| Compound | Space group | System | Theory | Remark | Result |
|---|---|---|---|---|---|
| self-trapped-hole peroxide center with net charge +2 in amorphous In-Zn mixed oxide ([In]:[Zn] = 1:1) | - | location: within a few Å of O (VBM site), original bonds: Zn 1.95 Å, Zn 1.97 Å, Zn 2.00 Å, In 2.23 Å | r²SCAN | a learned potential made the glass; not checked against measurements, and a related check on crystals missed; one site in one model; the holes would rather be in the valence band | (2+/0) defect level below the bottom of the conduction band 1.23 eV; (2+/0) defect level above the top of the valence band -0.34 eV |
| O-site F dopant in amorphous InGaZnO (In/Ga/Zn = 10/1/1) | - | charge -1, as a fluoride ion, with two electrons trapped near it, with F bonded to Zn at 1.99 Å, In at 2.22 Å, In at 2.40 Å | r²SCAN | a learned potential made the glass; in a larger cell the conduction band may take its electrons | maximum harmonic wavenumber ν̃_max of the defect atoms, host held fixed 344 cm-1; Bader charge on that F atom -0.82 e |
| amorphous 2:2:1 indium-gallium-zinc oxide | - | O atom (bonded to 2 Ga and 1 Zn at 1.84 to 1.95 Å), melt-quench model no. 7, without defects | r2SCAN with semicore states | such values missed their lab check; a learned potential made the glass | ¹⁷O C_Q 6.01 MHz |
| bare TiN(100) | - | surface Ti atom (bonded to 5 N, and to N of the adsorbate; 0.1 Å below the adsorbate-free surface's top heavy atom) beside intact adsorbed trisilylamine, coverage 0.86 per nm² | r2SCAN+rVV10 | at best metastable, as a reacted form is lower | shortest Ti–N bond 2.02 Å; longest Ti–N bond 2.25 Å; distance from surface Ti to the bonded N atom of the adsorbate 2.41 Å |
| the gas-phase dissociative ionization e⁻ + Hf(SiCl3)Cl3 → Hf(SiCl3)Cl2⁺ (rearranged) + Cl + 2 e⁻ | - | - | ωB97M-V//ωB97X-D3(BJ) | not checked against measurements | thermodynamic threshold energy at 0 K 11.48 eV |
| wurtzite ZnO with 8.33% Be on the cation sublattice | - | (0001) film, 0% biaxial strain, one Zn44Be4O48 SQS, single-domain | r2SCAN+rVV10 | not checked against measurements | e33 1.28 C/m²; e31 -0.65 C/m²; e15 -0.51 C/m²; effective thin-film piezoelectric coefficient e31,f -1.30 C/m² |
| periclase (MgO) | - | O self-interstitial, ground-state configuration in each charge state | r²SCAN | not checked against measurements | triply degenerate eigenvalue of the elastic dipole tensor (q = -2, E_F = E_v, > 0 for dilatation of the crystal) 29.7 eV |
| H_i in a-Ga-Zn-O (Ga:Zn = 1:2) | - | - | HSE06 (relaxed in HSE06) | a learned potential made the glass; not checked against measurements; the RPA puts such levels lower in energy; some of its traps are shallow in r2SCAN, and may ionise in a larger cell | SD of the (+1/-1) CTL over sites 0.16 eV; σ of ε(+1/-1) over sites, after any downhill hop at each charge 0.17 eV |
| reaction IrI3(g) + e⁻ → IrI2⁺(g) + I(g) + 2e⁻ | - | - | B2GP-PLYP-D3(BJ)//ωB97X-D3(BJ) | not checked against measurements; includes a large, rough spin-orbit shift; a ground state's spin is unsure | thermodynamic threshold energy at 0 K 10.58 eV |
| the gas-phase reaction SbCl2(hmds) → SbCl2 + hmds | - | hmds: bis(trimethylsilyl)amido | r2SCAN-D4//PBE0-D3(BJ) | not checked against measurements | bond strength as the dissociation enthalpy at T = 298 K 282.1 kJ mol⁻¹ |
| fourth transition state in the aqueous cleavage of the Si-N bond of Si(NH2)2(OH)-NHSiH3 (a cluster model of silicon nitride) by H2SO4 | - | 3 further explicit waters, etchant at 1 mol/L, its parts already together, associative path; at this point: H transfer | B3LYP-D4/C-PCM | - | Si-N bond distance (bond to the leaving group) 1.798 Å; modulus of the imaginary frequency ω_i 934 cm-1 |
| alpha-quartz SiO2 | No. 154 | substitutional P on the O site, μ_tot(q = +4) = 1 μB, μ_tot(q = +3) = 0 μB, q = +4 in a metastable atomic configuration | HSE06 | it has rearranged away from the named sites; one charge is never the lowest (negative U); an unsure charge correction; one vibration describes it poorly; such barriers missed their lab check, and real ones can be far lower | E_b (Marcus), electron capture, q = +4 2.25 eV; classical activation energy for hole capture at charge +3, from the CC diagram 0.93 eV; Marcus barrier for hole capture in charge state +3 0.35 eV |